1. the reaction Rh(EtCp)(cod)* → Rh(cyclo[CCH2CH2CHCHCH2CH2CH])(EtCp)* + H* on Rh(211), cod: 1,5-cyclooctadiene: harmonic transition-state theory on r²SCAN+rVV10//rev-vdW-DF2 (remark: the same calculation in rev-vdW-DF2 missed its lab check on barriers; the slab's lower magnetic state isn't used) log10 of the forward rate constant in s⁻¹ (200 °C) 9.1, log10 of the forward rate constant in s⁻¹ (300 °C) 9.8, log10 of the forward rate constant in s⁻¹ (400 °C) 10.3, log10 of the backward rate constant in s⁻¹ (300 °C, per site at unit coverages) 4.7, log10 of the reaction probability per collision from the gas (300 °C) 0.0
2. MoO₂Cl_ads → MoO₂_ads + Cl_ads on silicon-terminated Mo₃Si(110): optB88-vdW//rev-vdW-DF2 (remark: this method puts whole depositions too far uphill) reaction energy (each species adsorbed separately) -0.08 eV
3. ZnGaInO₄ in P2/m, P substituting for O (P_O), ordered cations, at the O site with nearest neighbours 3 In + 1 Zn (d_avg = 2.12 Å), spin moment 1 μB in the +4 charge state and 0 μB in the +3 charge state: HSE06 (remark: it has rearranged away from the named sites; one charge is never the lowest (negative U); an unsure charge correction; such energies were too low in their lab check) vertical photoionization energy (electron release from charge +3) 2.40 eV, vertical emission energy if radiative (hole capture at charge +3) 0.62 eV
4. amorphous SiO₂ with 4.1×10¹⁴ OH/cm², reaction O-H* + MoOF4 → O-MoOF3* + HF at a full inhibitor layer of (dimethylamino)trimethylsilane (bound by SiMe3(NMe2) + H* → SiC3H9* + C2H7N; 2.8 per nm²), less one molecule per cell,, A = 1.45 nm² per cell: r²SCAN+rVV10 (remark: one patch of a glass that a learned potential made; the slab has a lower form) Bader charge of the reacting O atom at the transition state -1.43 e, Bader charge of the reacting H atom at the transition state 0.69 e, Bader charge of the reacting Mo atom at the transition state 3.01 e, Bader charge of the reacting F atom at the transition state -0.73 e
5. clean RuAl(110) slab, surface Ru atom (bonded to 6 Al and 4 Ru, and to 2 C and Ru of the adsorbate; 0.3 Å above the adsorbate-free surface's top heavy atom; one of 2 alike) beside intact adsorbed (2,4-dimethylpentadienyl)(ethylcyclopentadienyl)ruthenium, θ = 1.00 nm⁻²: PBEsol ΔSCF on r²SCAN+rVV10 geometries (remark: its lab check passed, but had no case like this; partly dissociated, with a bond stretched by over 18%) core-level Ru 3d5/2 binding-energy shift (relative to the substrate's own line) 0.53 eV
6. gas-phase dissociation AsH(tBu) → AsH + tBu: ωB97M-V//ωB97X-D3(BJ) (remark: not checked against measurements) bond dissociation energy at 0 K 2.22 eV
7. NaCl-type Al₀.₈₃Sc₀.₁₇N with Lu substituting 8.33% of the cations, zero stress, one Al₃₆Sc₈Lu₄N₄₈ special quasirandom structure (SQS): r2SCAN (remark: not checked against measurements) lattice constant a 4.205 Å
8. one W-for-Si substitution 1.9 Å deep in TaSi₂(101̄2) with Si termination: r²SCAN+rVV10 on rescaled rev-vdW-DF2 geometries (remark: the same calculation in rev-vdW-DF2 missed its lab check on pure metals) substitution energy (W taken from solid W, Si returned to solid Si) 2.17 eV, segregation energy (from the like site 4.2 Å deep, negative if this site is favored) -0.30 eV
9. monoclinic HfO2 in P21/c, Au on Hf's site, charge 0, spin 1/2, about C1 symmetry, nucleus: Hf with 7 O at 2.04 to 2.26 Å, 2.1 Å from the atom with the most spin: PBEsol on HSE06 geometries (remark: this charge is never the stable one) net spin on the atom (in its Voronoi cell) -0.006 electrons
10. amorphous Si₃N₄ with 4.3×10¹⁴ cm⁻² NH₂ and 4.3×10¹⁴ cm⁻² NH, reaction N-H* + Ru(PhEt)(Et-chd) → N-Ru(Et-chd)(PhEt·H)* (Ru(PhEt)(Et-chd) = (1-ethyl-1,4-cyclohexadiene)(ethylbenzene)ruthenium) at a full inhibitor layer of acetylacetone (enol) (bound by Hacac + NH2* → C5H7O2* + NH3; 3.4 per nm²), A = 1.16 nm² per cell: rev-vdW-DF2//r²SCAN+rVV10 (remark: not checked against measurements; crowded by its periodic images; from a constrained structure, not a true saddle; its edge-sharing tetrahedra may be unusually reactive; one patch of a glass that a learned potential made; the slab has a lower form) activation barrier (from the adsorbed state) 8.25 eV
11. Sc/Ta co-substituted Pca2₁ ZrO₂ (Sc on 12.5% of cation sites, Ta on 12.5% of cation sites), cell relaxed to zero stress, single Zr₂₄Sc₄Ta₄O₆₄ SQS, all units switched together through Pbcm, oxygen penetrating the cation planes: PBEsol (remark: not checked against measurements) switching barrier 129.7 meV per formula unit, energy of the reversed state relative to the start, with the dopants left in place 0.5 meV per formula unit, spontaneous polarization (half the charge switched along c) 67.0 μC/cm²
12. O-site F dopant in amorphous InGaZnO (In/Ga/Zn = 2/1/3), O site originally coordinated by three In (2.05, 2.28, 2.29 Å) and one Zn (2.16 Å): DD-PBE0 (remark: a learned potential made the glass; not checked against measurements; one site in one model) reaction energy of filling the O vacancy (negative if favourable) (from ½F2, charge 0 when empty and +1 when filled, Fermi level at the conduction band minimum) -4.10 eV, reaction energy of filling the O vacancy (negative if favourable) (from ½F2, charge +2 when empty and +1 when filled, Fermi level at the conduction band minimum) -4.11 eV
13. atomic O adsorbed on bare Nb(110), coverage 0.81 per nm²: r²SCAN+rVV10 net Bader charge on the adsorbate -1.24 e, work function change on adsorption -0.07 eV, magnitude of the adsorbate's Hirshfeld spin moment 0.00 μB
14. wurtzite GaN, In-vacancy pair (In_Ga–V_N), net spin moment: 0 μB for charge +3, 1 μB for charge +2: HISS (remark: such values missed their lab check) relaxation energy (charge +3, from the geometry of charge +2) 0.85 eV, Huang Rhys factor (charge +3, from the geometry of charge +2) 45, effective phonon energy (charge +3, along the +3/+2 configuration coordinate) 16 meV, relaxation energy (charge +2, from the geometry of charge +3) 1.00 eV, Huang Rhys factor (charge +2, from the geometry of charge +3) 46, effective phonon energy (charge +2, along the +3/+2 configuration coordinate) 19 meV
15. acid dissociation [Cu(H₂O)₄]⁺ ⇌ [Cu(OH)(H₂O)] + 2 H₂O + H⁺ in water: PBE0-D3(BJ)/SMD//B3LYP-D4 with 12 explicit outer waters (remark: the same calculation in ωB97M-V/SMD missed its lab check; the method's mean absolute error on like measurements is 2.2 log units) pKa at 25 °C 5.1
16. surface reaction CH₃N(CH₂)NH₂_ads → CH₃N(CH)NH₂_ads + H_ads on single-crystal Co(0001): rev-vdW-DF2 (remark: not checked against measurements) reaction energy (each species adsorbed separately) -0.12 eV
17. In-Ga-Zn oxide (amorphous, 2:2:1 metal atomic ratio), hydroxyl's O at interstitial H (charge +1): r2SCAN (remark: such values missed their lab check; a learned potential made the glass; some sites include a lasting rearrangement of the glass) size of the quadrupole coupling C_Q of ¹⁷O (mean over 32 sites) 5.56 MHz, size of the quadrupole coupling C_Q of ¹⁷O (lowest of 32 sites) 2.76 MHz, size of the quadrupole coupling C_Q of ¹⁷O (highest of 32 sites) 7.32 MHz, scatter (1σ) of the size of the quadrupole coupling C_Q of ¹⁷O (over 32 sites) 0.93 MHz, size of the quadrupole coupling C_Q of ¹⁷O (mean over the 3 sites where it's bonded to 2 Ga) 5.76 MHz, size of the quadrupole coupling C_Q of ¹⁷O (mean over the 3 sites where it's bonded to 1 Ga and 1 Zn) 6.36 MHz
18. t-phase (P42/nmc) HfO₂ with V dopants on 12.5% and compensating vacancies on 3.12% of the cation sublattice, zero stress, one Hf₂₇V₄O₆₄ special quasirandom structure (SQS): r²SCAN+rVV10 (remark: not checked against measurements; the tetragonal cell is distorted, and is tetragonal only on average) Hill bulk modulus 182 GPa, Hill shear modulus 58 GPa
19. pristine ruthenium (0001) substrate, Cl atom (in Cl3Si; bonded to Si, and to Ru of the surface; one of 2 alike) of reacted SiCl4 (split into Cl3Si (on Ru) and Cl (on Ru)), θ = 0.99 nm⁻²: PBEsol ΔSCF on r²SCAN+rVV10 geometries (remark: not checked against measurements; other products may be lower) core-level Cl 2p3/2 binding-energy shift (relative to Cl bonded to Si in gaseous SiCl4, after adding the adsorbate-free surface's work function) -2.37 eV
20. gas-phase dissociative ionization e⁻ + LaH(NHMe)2 → LaH(NHMe) + NHMe⁺ (rearranged) + 2 e⁻: PBE0-D3(BJ)//ωB97X-D3(BJ) (remark: not checked against measurements) thermochemical threshold energy at 0 K 9.72 eV
21. gas-phase formation of Al(CH₃)Cl₂ and CH₄ from Al(CH₃)₂Cl and HCl by protonolysis: ωB97X-D3(BJ) reaction entropy at 298 K and 1 bar -13.3 J/(mol K), zero-point contribution to the reaction enthalpy 11.2 kJ/mol
22. the reaction MoF6* → MoF5* + F* on Si-terminated tetragonal MoSi2(112) precovered with 16.9 Si per nm², 1.24 nm² cell: harmonic transition-state theory on rev-vdW-DF2 (remark: this method missed its lab check on clean surfaces' barriers; the layer has a lower arrangement that the search missed; the surface itself rearranges; counts from the reactant's rearranged layer; only an estimate, as no saddle converged; further bonds break past the saddle) log10 of the reaction probability per collision from the gas (300 °C) 0.0
23. pair of neutral Ne and Na atoms in vacuum, lowest-energy electronic solution found, classical scattering integral over the repulsive part of the pair potential, energy as ECM: scalar-relativistic CCSD(T) (remark: not checked against measurements) momentum-transfer cross section (at 100 eV) 2.27 Å², momentum-transfer cross section (at 300 eV) 1.05 Å², momentum-transfer cross section (at 1000 eV) 0.438 Å², momentum-transfer cross section (at 3000 eV) 0.172 Å²
24. β-Ga₂O₃, Ga-site vacancy (V_Ga), charge -2, spin 1/2, on the Ga site with 4 O at a mean 1.84 Å, about Cs symmetry, nucleus: Ga with 4 O at 1.83 to 1.87 Å, 4.29 Å from the atom with the most spin: HSE06 (remark: the state is in doubt; the isotropic part lacks core polarization) principal ⁶⁹Ga hyperfine value (smallest in size) -3.40 MHz, principal ⁶⁹Ga hyperfine value (middle in size) -4.48 MHz, principal ⁶⁹Ga hyperfine value (largest in size) -4.53 MHz
25. In-Ga-Zn oxide (amorphous, 3:1:1 metal atomic ratio), O atom (bonded to 3 In and 1 Zn; 3.23 Å from the defect) at an O vacancy holding two H (charge 0; as two H on metals; the missing O was bonded to 3 In and 1 Ga; nearest metals Ga at 1.8 Å, In at 2.3 Å, In at 2.7 Å, In at 2.7 Å and In at 3.4 Å): r2SCAN (remark: not checked against measurements; a learned potential made the glass; with the core hole its sign may differ) initial-state O 1s binding-energy shift (relative to its element's mean in the defect-free film) -0.25 eV, initial-state O 1s binding-energy shift (relative to the same atom without the defect) 0.06 eV
26. In-Ga-Zn oxide (amorphous, 3:1:2 metal atomic ratio), O atom (bonded to 2 In and 2 Zn; 3.43 Å from the defect) at interstitial H (charge -1; as a hydroxyl; nearest metals Ga at 2.4 Å, In at 2.6 Å, In at 2.7 Å, Zn at 3.3 Å and In at 3.6 Å): r2SCAN (remark: not checked against measurements; a learned potential made the glass; it may ionize in a larger cell; metals trap two of the electrons, and in HSE06 such forms are almost never as stable as charge +1; without the cell's charged background, about 0.2 eV higher per unit of positive charge; with the core hole its sign may differ) initial-state O 1s binding-energy shift (relative to its element's mean in the defect-free film) 0.04 eV, initial-state O 1s binding-energy shift (relative to the same atom without the defect) 0.05 eV
27. ferroelectric t-PbTiO₃(001) (P4mm) between (001)-oriented palladium plates with no voltage across them, 16 cation planes thick, ending in TiO2 below and PbO above, fcc Pd strained to fit the film, abrupt single-domain model, polarized toward the top interface, at the interface that the polarization points toward: r²SCAN+rVV10 (remark: not checked against measurements) distance from the film's outermost cations to the electrode's first plane 2.49 Å, buckling of the electrode's first plane 0.20 Å, Bader charge of the nearer half of the electrode -1.62 e/nm², mean Bader charge of the film's outermost O -1.16 e, greatest height of the film's O beyond its outermost cations -0.43 Å
28. aqueous conversion of [Co(CH5N)(H2O)5]²⁺ (octahedral, quartet, ligand bound by 1 amine N) to [Co(CH5N)(H2O)4]²⁺ (trigonal bipyramidal, quartet, ligand bound by 1 amine N), balanced by liquid water; ligand, in any protonation state: methylamine: PBE0-D3(BJ)/SMD//B3LYP-D4 with no outer waters (remark: not checked against measurements) standard Gibbs energy change at 25 °C 17.9 kJ/mol
29. zinc-blende GaP, Ga-site vacancy (V_Ga), -1 charge state, spin-1, near-C_3v symmetry: HSE06 net spin on all the Ga atoms 0.17 electrons, net spin on all the P atoms 1.83 electrons
30. TiN(111), with a full layer of O in the places of the next N, and H on one O in three, carrying the product of O-H* + RuCp2 → O-Ru(C5H5)* + CpH, H2 adsorbed, 0.93 nm² cell: r²SCAN+rVV10 (remark: not checked against measurements) molecular adsorption energy (negative if bound) -0.11 eV
31. SiHCl3 adsorbed on Si(111), with one H on each top Si atom, coverage 0.87 per nm², intact: rev-vdW-DF2//r²SCAN+rVV10 (remark: not checked against measurements) adsorption energy (negative if bound) -0.27 eV
32. gaseous BBrI2, name: bromodiiodoborane: ωB97X-D3(BJ) B-Br distance 1.890 Å, B-I distance (center to ligand) 2.099 Å, Br-B-I angle 120 degrees, I-B-I angle 120 degrees